Computed values

Calculations on a polar o-phase (Pca21) Hf$_{0.5}$Zr$_{0.5}$O$_2$ (110) film with 8 layers of metal ions and vacuum on both sides (polar axis c, Hf and Zr in alternate planes, at -1.5% biaxial strain, bare) with r2SCAN+rVV10 (remark: not checked against measurements; the k-mesh can miss a band edge) yield an electron affinity (from the bulk band edge, mean of both faces) of 1.52 eV. With transition-state theory on HSE06-D3(BJ)//r2SCAN+rVV10, we obtain for (cyclopentadienyl)trimethoxohafnium adsorbed on a full inhibitor layer of acetic acid (bound by AcOH + NH2* → C2H3O2* + NH3; 4.3 per nm²), less one molecule per cell, on NH$_2$/NH-terminated amorphous Si$_3$N$_4$ (4.3 NH$_2$/nm², 4.3 NH/nm²) (1.16 nm² cell, gas at 10 Pa) (remark: not checked against measurements; one patch of a glass that a learned potential made; the slab has a lower form; with estimated vibrations) a log10 of the equilibrium fractional coverage by the intact molecule, ignoring reactions (250 °C) of -5.6. With harmonic transition-state theory on r2SCAN+rVV10//rev-vdW-DF2, we obtain for surface decomposition of Al(C$_2$H$_5$)Cl$_2$* to Al(C$_2$H$_5$)Cl* + Cl* on the Al termination of RuAl(100) (remark: the same calculation in rev-vdW-DF2 missed its lab check on barriers) a log10 of the forward rate constant in s⁻¹ (200 °C) of 6.1, a log10 of the forward rate constant in s⁻¹ (300 °C) of 7.3, a log10 of the forward rate constant in s⁻¹ (400 °C) of 8.1, a log10 of the backward rate constant in s⁻¹ (300 °C, per site at unit coverages) of 11.9 and a log10 of the reaction probability per collision from the gas (300 °C) of 0.0. Calculations on gaseous Al(NMe2)⁺ (doublet, cation of: (dimethylamido)aluminium) with ωB97X-D3(BJ) yield a Al-N distance of 2.068 Å. Calculations on the N$_2$ adsorbate on the CoSi(100) slab with mixed Co–Si termination and a pre-existing adlayer of 9.4 SiCl units per nm² (1.17 nm² cell) with RPBE//rev-vdW-DF2 (remark: the same calculation in rev-vdW-DF2 missed its lab check on clean surfaces; it binds differently on the clean surface) yield a change in adsorption energy from the clean surface (positive if weaker) of 0.63 eV. Calculations on tantalum-doped 2H-WS$_2$ (P63/mmc) at a doping level of 7.7×10²⁰ atoms/cm³ (4.17% W-site substitution) (bulk layered crystal, periodic array of neutral dopants, at the undoped r2SCAN+rVV10 lattice, no spin-orbit coupling) with HSE06 on r2SCAN+rVV10 geometries (remark: this method missed its lab check) yield a theoretical change in the band gap on doping (between the host-like band edges) of -0.087 eV. With DFT-r2SCAN, we obtain for an O atom (bonded to 3 In and 1 Zn at 2.04 to 2.40 Å) in a-InGaZnO (In:Ga:Zn = 2:1:1) (defect-free, quenched sample 7) (remark: such values missed their lab check; a learned potential made the glass) a quadrupole coupling C_Q of ¹⁷O of 2.62 MHz and a field-gradient asymmetry η of 0.49. Calculations on Hf substituting for Mo in free-standing monolayer 2H-MoSe$_2$ with rev-vdW-DF2 (remark: such values missed their lab check) yield a transition level above valence band (+1/0) of -0.19 eV, a transition level below conduction band (+1/0) of 1.68 eV, a transition level relative to the vacuum level (+1/0) of -5.72 eV, a transition level above valence band (0/-1) of 0.53 eV, a transition level below conduction band (0/-1) of 0.96 eV and a transition level relative to the vacuum level (0/-1) of -5.00 eV. Calculations on the reaction SiH3SiH2* → SiH3* + SiH2* on Si-terminated tetragonal WSi2(112) with harmonic transition-state theory on rev-vdW-DF2 (remark: this method missed its lab check on barriers; no saddle, as the path falls straight to the products) yield a log10 of the forward rate constant in s⁻¹ (200 °C) of 8.0, a log10 of the forward rate constant in s⁻¹ (300 °C) of 8.7, a log10 of the forward rate constant in s⁻¹ (400 °C) of 9.2 and a log10 of the backward rate constant in s⁻¹ (300 °C, per site at unit coverages) of 4.1. With ωB97X-D3(BJ), we obtain for gaseous As(SH)⁺ (doublet, cation of: (sulfanyl)arsenic) a zero-point energy of 0.244 eV. With RPBE on r2SCAN geometries, we obtain for a vacancy of Zr in amorphous Cu50Zr50 (mean over sites) (remark: not checked against measurements; a learned potential made the glass; only 1 site gave a value; sites were chosen for an easy hop of the host's atom) a barrier for a neighbouring Zr atom to hop in of 0.29 eV. With r2SCAN+rVV10//rev-vdW-DF2, we obtain for chd adsorbed on Rh(111) precovered with 1.9 acac per nm² (1.57 nm² cell, acac: acetylacetonate, chd: 1,3-cyclohexadiene) (remark: the same calculation in rev-vdW-DF2 missed its lab check on clean surfaces; the slab's lower magnetic state isn't used) an adsorption energy (negative if bound) of -2.41 eV. Calculations on RuSb (Pnma) with LAK (remark: not checked against measurements) yield a Fermi surface area summed over both spins of 24.5 Å⁻², a mean Fermi velocity of 3.78 ×10⁵ m/s and a density of states at the Fermi level of 0.927 states/(eV atom). With HSE06 ΔSCF on r2SCAN+rVV10 geometries, we obtain for a Ta atom (bonded to 5 N, and to O of the surface) of intact adsorbed Ta(NMe2)5 on bare amorphous InGaZnO4 (coverage 0.86 per nm²) (remark: not checked against measurements; one small patch, and a learned potential made the glass; partly dissociated, with a bond stretched by over 18%; at best metastable, as a reacted form is lower; a bond of the surface opens; less sure for a transition metal in a compound) a core-level Ta 4f7/2 binding-energy shift (relative to Ta bonded to 5 N in gaseous Ta(NMe2)5) of 1.35 eV. Calculations on YNiGa (Pnma) (r2SCAN structure, axes b < a < c) with PBEsol + Boltzmann transport with a constant mean free path (remark: not checked against measurements) yield a transverse orbital magnetoresistance Δρ/ρ (averaged over three axes, with field times mean free path at 100 T nm) of 2.3 %, a transverse orbital magnetoresistance Δρ/ρ (averaged over three axes, with field times mean free path at 1000 T nm) of 50 %, a longitudinal orbital magnetoresistance Δρ/ρ (averaged over three axes, with field times mean free path at 100 T nm) of 1.4 % and a longitudinal orbital magnetoresistance Δρ/ρ (averaged over three axes, with field times mean free path at 1000 T nm) of 25 %. With transition-state theory on r2SCAN+rVV10, we obtain for the reaction SiCl2(g) + Cl* → SiCl3* (insertion in a surface bond) at a surface Ge atom next to Ge on chlorine-covered silicon (001) 2×1 surface (2.36 nm² cell) (remark: not checked against measurements) a log10 of the rate constant of crossing the barrier in s⁻¹ (from the adsorbed state, 800 °C) of 10.9. Calculations on SiHF$_3$* → SiHF$_2$* + F* on Ru(0001) with optB88-vdW//rev-vdW-DF2 (remark: not checked against measurements) yield a reaction energy (each species adsorbed separately) of -0.50 eV. With LAK on r2SCAN geometries, we obtain for an In atom (bonded to 5 O at 2.12 to 2.21 Å) in amorphous In-Zn-O with In:Zn = 2:1 (defect-free, quenched sample 2) (remark: such values missed their lab check, which had only other elements; a learned potential made the glass) a quadrupole coupling C_Q of ¹¹⁵In of 263 MHz. With PBE0-D3(BJ)//ωB97X-D3(BJ), we obtain for dissociative electron capture by gaseous WH$_2$Cl to give WHCl⁻ and atomic hydrogen (remark: not checked against measurements) a thermochemical threshold energy at 0 K of 1.44 eV. With ωB97M-V//ωB97X-D3(BJ), we obtain for gaseous AuF2 (name: gold difluoride) (remark: not checked against measurements; includes a large, rough spin-orbit shift) an adiabatic electron affinity of 4.23 eV. With r2SCAN+rVV10, we obtain for the band of the N-C stretch of CH3 bonded to N (mixed with the rock of CH3 bonded to C; the lower in wavenumber of 2 such; 2 modes per cell) at the reacting site after the step Hf(NEtMe)4 → Hf(NEtMe)3* + NEtMe* on clean p(2×2)-reconstructed Si(100) surface with asymmetric dimers (1.2 nm² cell) (remark: the product may have lower forms) a harmonic wavenumber (intensity-weighted mean) of 981 cm-1. Calculations on BAs (F$\bar{4}$3m) (in shear on (111) along [11-2], other stresses relaxed) with DFT-r2SCAN yield a shear modulus (at small strain) of 123 GPa. Calculations on the band of the bend of GeH bonded to three Ge (2 modes per cell) at the reacting site before the step GeH3(g) + H* → GeH4(g) (at a surface Ge atom) on hydrogen-terminated Ge(111) surface (1.2 nm² cell) with r2SCAN+rVV10 yield a harmonic wavenumber (intensity-weighted mean) of 571 cm-1 and a harmonic wavenumber with D in place of H of 407 cm-1. With PBEsol on rescaled r2SCAN geometries, we obtain for a free-standing (100) nanofilm (thickness 0.63 nm) of Mo (Im$\bar{3}$m) (4 atomic layers, with 10.1 F atoms/nm² adsorbed in an ordered layer on the top face, 300 K, current along [001]) (remark: not checked against measurements; for the clean film: functionals differ widely on its moments) a ratio to the clean film's ballistic conductance (along the same crystal direction) of 0.642. With r2SCAN ΔSCF on r2SCAN+rVV10 geometries, we obtain for a C atom (in C2H6N; bonded to 3 H and N; one of 2 alike) of the adsorbed product of the step SiMe3(NMe2) → SiMe3* + NMe2* on clean α-Al$_2$O$_3$(0001) surface (coverage 0.73 per nm²) (remark: not checked against measurements; the product may have lower forms) a core-level C 1s binding-energy shift (relative to C bonded to 3 H and N in gaseous SiMe3(NMe2)) of -1.88 eV, an initial-state part of the C 1s shift (relative to C bonded to 3 H and N in gaseous SiMe3(NMe2)) of -1.01 eV and a final-state (screening) part of the C 1s shift (relative to C bonded to 3 H and N in gaseous SiMe3(NMe2)) of -0.87 eV. Calculations on an interstitial gold atom (Au$_{\mathrm{i}}$) in zinc-blende SiC (charge +1, no free-carrier scattering, 1e20 defects/cm³, 300 K, relaxation-time approximation) with PBEsol (partly with r2SCAN force constants) + T-matrix and Boltzmann transport (remark: the same calculation in r2SCAN missed its lab check on dopants that give free carriers; the defect's scattering is probably a little low; from a small supercell, whose images affect the defect strongly) yield a phonon frequency (below which 50% of the heat is carried) of 5.3 THz and a phonon mean free path (below which 50% of the heat is carried) of 120 nm. Calculations on the intrinsic stacking fault (ISF) on (111) in BN (F$\bar{4}$3m) (repeated every 48 Å) with TASK on r2SCAN geometries (remark: not checked against measurements; a shift away from the gap comes only from the repetition) yield a theoretical band gap narrowing of 0.000 eV, a valence band edge relative to the perfect crystal's of 0.037 eV and a conduction band edge relative to the perfect crystal's of 0.037 eV. With LAK + Boltzmann transport with a constant mean free path, we obtain for Heusler Au2ZrIn (Fm-3m) (r2SCAN structure) (remark: not checked against measurements) a transverse orbital magnetoresistance Δρ/ρ (averaged over three axes, with field times mean free path at 100 T nm) of 0.35 %, a transverse orbital magnetoresistance Δρ/ρ (averaged over three axes, with field times mean free path at 1000 T nm) of 8.2 %, a longitudinal orbital magnetoresistance Δρ/ρ (averaged over three axes, with field times mean free path at 100 T nm) of 0.35 % and a longitudinal orbital magnetoresistance Δρ/ρ (averaged over three axes, with field times mean free path at 1000 T nm) of 7.5 %. With r2SCAN+rVV10//rev-vdW-DF2, we obtain for the elementary step TaF$_5$(ads) + Al(ads) → TaF$_4$(ads) + AlF(ads) on the Al-terminated (110) surface of Al$_3$Ta (remark: the same calculation in rev-vdW-DF2 missed its lab check) an activation barrier from the separately adsorbed reactants of 0.82 eV. Calculations on an O atom (bonded to 4 In; 2.56 Å from the defect) at interstitial H (charge -1; as H on metal; nearest metals In at 1.8 Å, In at 2.0 Å, In at 2.4 Å, In at 3.2 Å and In at 3.6 Å) in a-InGaZnO (In:Ga:Zn = 4:1:1) with DFT-r2SCAN (remark: not checked against measurements; a learned potential made the glass; the structure isn't a minimum in HSE06; usually not the lowest form at this charge; includes a lasting rearrangement of the glass; without the cell's charged background, about 0.2 eV higher per unit of positive charge; with the core hole its sign may differ) yield an initial-state O 1s binding-energy shift (relative to its element's mean in the defect-free film) of 0.04 eV and an initial-state O 1s binding-energy shift (relative to the same atom without the defect) of -0.12 eV. With DFT-PBEsol, we obtain for the band of the O-H stretch of hydrogen-bonded OH bonded to two Hf (the higher in wavenumber of 2 such; one mode per cell) at the reacting site after the step O-H* + MoO2Cl2 → O-MoO2Cl* + HCl on hydroxylated m-HfO$_2$($\bar{1}$11) with 2.3 terminal and 2.3 bridging OH groups per nm² (1.3 nm² cell) (remark: not checked against measurements; the product may have lower forms) an infrared intensity (per cell, field normal to the surface) of 27 km/mol. With r2SCAN+rVV10, we obtain for the reaction La(HCOO)3* → La vacancy + La(HCOO)3(g) at a top La atom (originally bonded to 9 F) on LaF$_3$ (0001) surface (1.33 nm² cell) (remark: not checked against measurements) a desorption energy of the etch product of 6.28 eV.